Calculated properties

r2SCAN run on N₃Ta₂V in P6̄2m, #189 finished: formation energy = -1.31 eV/atom
r²SCAN+rVV10 run on Cu₅Sb₃Sn in Imm2, #44 finished: formation energy = 0.07 eV/atom